{"compound": "rhombohedral Fe₆Ge₄Sc", "space_group": "R3̄m, #166", "method": "vdW-DF2", "remark": "not the ground state; doubtful: it includes the strain energy of another functional's geometry", "heat of formation [eV/atom]": -0.04}
{"compound": "monoclinic Sb₃Se₂Te₂", "space_group": "C2/m, #12", "method": "MACE-MPA-0 (machine-learned potential)", "heat of formation [eV/atom]": -0.19}
{"compound": "tetragonal Fe₂Ga₃In₃Sc₈", "space_group": "I4/mmm, #139", "method": "DFT-r2SCAN", "heat of formation [eV/atom]": -0.43}
{"compound": "Mn2Fe5Co", "space_group": "R3m", "method": "DFT-r2SCAN", "heat of formation [eV/atom]": 0.64}
{"compound": "orthorhombic GaIn₅Sr₂Zn₂", "space_group": "Amm2, #38", "method": "r2SCAN+SOC", "heat of formation [eV/atom]": -0.43}
{"compound": "tetragonal SnTi₂Zn", "space_group": "I4/mmm, #139", "method": "r2SCAN+D3(BJ)", "heat of formation [eV/atom]": -0.36}
{"compound": "tetragonal CdCu₂GeSe₄", "method": "MACE-MPA-0 (machine-learned potential)", "heat of formation [eV/atom]": -0.35}
{"compound": "orthorhombic BaIn₄Ir", "space_group": "Pmma, #51", "method": "PET-OMat-S (machine-learned potential)", "heat of formation [eV/atom]": -0.35}
{"compound": "tetragonal Au₄Rh", "space_group": "I4/m, #87", "method": "optPBE-vdW", "remark": "doubtful: it includes the strain energy of another functional's geometry", "heat of formation [eV/atom]": 0.11}
{"compound": "monoclinic Co₂Ge₄La₃", "space_group": "C2/m, #12", "method": "BEEF-vdW", "remark": "doubtful: it includes the strain energy of another functional's geometry", "heat of formation [eV/atom]": -0.63}
{"compound": "SnPtGe", "space_group": "F-43m", "method": "r2SCAN+SOC", "heat of formation [eV/atom]": -0.31}
{"compound": "monoclinic Ge₅Pb₃Sc₄", "space_group": "Cm, #8", "method": "optPBE-vdW", "heat of formation [eV/atom]": -0.33}
{"compound": "BaPtO3", "space_group": "P63mc", "method": "DFT-PBEsol", "heat of formation [eV/atom]": -1.65}
{"compound": "monoclinic BiSe₂", "space_group": "C2/m, #12", "method": "rMS-RPBEl", "remark": "doubtful: it includes the strain energy of another functional's geometry", "heat of formation [eV/atom]": -0.18}
{"compound": "cubic CoHfInNi", "space_group": "F4̄3m, #216", "method": "PET-OMat-S (machine-learned potential)", "heat of formation [eV/atom]": -0.33}
{"compound": "orthorhombic O₄SiSr₂", "space_group": "Fddd, #70", "method": "PBEsol+D3(BJ)", "remark": "doubtful: it includes the strain energy of another functional's geometry", "heat of formation [eV/atom]": -3.17, "lab value": "O4SiSr2 (orthorhombic, Pnma): formation enthalpy -2305 kJ/mol (298 K)"}
{"compound": "cubic F₆K₂NaZn", "space_group": "Fm3̄m, #225", "method": "DFT (LDA)", "heat of formation [eV/atom]": -2.60}
{"compound": "monoclinic Cd₄S₃SeTe₆Zn₆", "space_group": "Cm, #8", "method": "DFT-r2SCAN", "heat of formation [eV/atom]": -0.63}
{"compound": "monoclinic CdHgSe₄Zn₂", "space_group": "Pm, #6", "method": "DFT (LDA)", "heat of formation [eV/atom]": -0.49}
{"compound": "L10 HgPt", "method": "WC", "remark": "doubtful: it includes the strain energy of another functional's geometry", "heat of formation [eV/atom]": -0.26}
{"compound": "tetragonal Hf₂N₄NbZr", "space_group": "I4̄m2, #119", "method": "PET-OMAD-S (machine-learned potential)", "heat of formation [eV/atom]": -1.76}
{"compound": "monoclinic Cr₂Ga₂S₃Se₃", "space_group": "Cm, #8", "method": "rev-vdW-DF2", "heat of formation [eV/atom]": -0.64}
{"compound": "tetragonal BaNb₂O₁₂Pb₃Ti₂", "space_group": "I4mm, #107", "method": "DFT-PBEsol", "heat of formation [eV/atom]": -2.50}
{"compound": "trigonal AgInNi₂", "space_group": "P3̄m1, #164", "method": "DFT (LDA)", "remark": "doubtful: it includes the strain energy of another functional's geometry", "heat of formation [eV/atom]": 0.08}